Calculations on a slab cut parallel to the (100) plane of Mg2ScSn3 intermetallic (about 9 Å thick ({110} on the underlying tetragonal axes), with Cd for the outermost Mg) with DFT-HSE06 yield a work function of 4.09 eV.
Calculations on the (100) face of SrIn8 intermetallic (I4/mmm) (19.6 Å film) with DFT-r2SCAN (remark: doubtful: the cells may differ in a second way, such as a distortion that only some of them made, so their differences needn't come from the stated change) yield a density of states within about 0.2 eV of the Fermi level of 0.475 states/eV per atom.
With r2SCAN0, we obtain for Ru substituting for Ge in hexagonal-diamond Ge (P63/mmc) (1 in 48) a calculated widest gap near the Fermi level of 1.746 eV and a calculated gap between filled and empty levels of 1.746 eV.
Calculations on S_O (site 3 of 3) in calcium lanthanum zirconium oxide CaLa2ZrO6 (P2_1/c) (1 in 24) with DFT-HSE06 yield a lattice constant a of 5.818 Å, a lattice constant b of 5.963 Å, a lattice constant c of 10.49 Å, a mean distance from the doped site to its 4 nearest neighbours of 2.663 Å and a change in volume per atom of 3.616 %.
Calculations on neutral Li_i in europium chloride EuCl2 (Pnma) (24-atom cell, Eu-rich) with DFT-HSE06 (remark: doubtful: it includes the strain energy of another functional's geometry) yield a defect formation energy of 1.92 eV.
With r2SCAN+D4, we obtain for neutral V_Au in BaAuZn2Ga intermetallic (I4mm) (25-atom cell, from the pure elements) a defect formation energy of 1.75 eV.
Calculations on the lanthanum titanium oxide La2Ti2O7 (C2/m) with DFT-HSE06 yield a lattice constant a of 7.420 Å, a lattice constant b of 9.664 Å and a lattice constant c of 5.165 Å.
Calculations on YScIr (P31m) with SOGGA yield a density of states within about 0.4 eV of the Fermi level of 1.031 states/eV per atom.
Calculations on In2Ga3Al3P8 (Pm) with DFT (LDA) yield a calculated widest gap near the Fermi level of 1.216 eV and a calculated gap between filled and empty levels of 1.216 eV.
With r2SCAN+rVV10, we obtain for a sheet of CaPb2Br6 (C2/m) (2 layers) a cleavage energy of 0.24 J/m2.
With r2SCAN+D3(BJ), we obtain for the (010) face of Al5PAsSb3 (Imm2) (8.4 Å film) an electron affinity of 4.15 eV.
With DFT-HSE06, we obtain for a slab cut parallel to the (100) plane of Ba3Sr2Pt intermetallic (about 9 Å thick (on the ordered crystal's own axes)) a work function of 2.45 eV.
With DFT-HSE06, we obtain for Ta_V in scandium vanadium oxide ScVO4 (Cmcm) (1 in 6) a lattice constant a of 5.713 Å, a lattice constant b of 8.524 Å, a lattice constant c of 6.538 Å, a mean distance from the doped site to its 4 nearest neighbours of 1.842 Å and a change in volume per atom of 1.572 %.
With DFT-PBEsol, we obtain for Pt substituting for Ir in IrSn2 (Fm-3m) (1 in 8) a substitution energy of -0.75 eV.
Calculations on Te_Sn in 4H-SnS2 (P6_3mc) (1 in 18) with rVV10 yield a substitution energy of 1.41 eV.
With TASK, we obtain for a free-standing 2D crystal of vanadium molybdenum telluride V2MoTe6 (C2/m) (2 layers) a work function of 4.51 eV.
Calculations on the zirconium titanium oxide Zr6Ti12O (R-3m) with DFT-PBEsol yield a density of states within about 0.4 eV of the Fermi level of 1.199 states/eV per atom, a shear modulus (Hill average) of 34.56 GPa, a Young's modulus (Hill average) of 94.14 GPa, an elastic constant C11 of 155.0 GPa, an elastic constant C12 of 93.12 GPa and an elastic constant C13 of 84.84 GPa.
Calculations on CuAsO4 (I-4) with SCAN+rVV10 yield a calculated widest gap near the Fermi level of 2.842 eV and a calculated gap between filled and empty levels of 1.011 eV.
Calculations on a slab cut parallel to the (110) plane of Sr3Zn2Sn4 intermetallic (about 9 Å thick (on the ordered crystal's own axes)) with DFT-PBEsol yield a density of states within about 0.2 eV of the Fermi level of 0.511 states/eV per atom.
Calculations on Hg substituting for Ga in TlSe-type InGaSe2 (I4/mcm) (1 in 8) with PET-OMAD-S (machine-learned potential) yield a substitution energy of 1.19 eV.
Calculations on P_C in MAX-phase Ti2GaC (1 in 8) with DFT-PBEsol yield a density of states within about 0.4 eV of the Fermi level of 0.413 states/eV per atom.
Calculations on the (100) face of Hf5C4N (C2/m) (9.4 Å film) with DFT-PBEsol yield a surface energy of 4.35 J/m2.
Calculations on Cl_O in CaOF (C2/m) (1 in 8) with DFT-HSE06 yield a calculated widest gap near the Fermi level of 3.193 eV, a calculated gap between filled and empty levels of 3.193 eV, a net spin moment of the cell of 1 μB and a largest spin moment on one atom of 0.776 μB.
Calculations on NbPtS2TeSe (P1) with rev-vdW-DF2 (remark: doubtful: it relaxed to a cell whose proportions differ from the given one's by over 8%) yield a volume of 21.6 Å³/atom.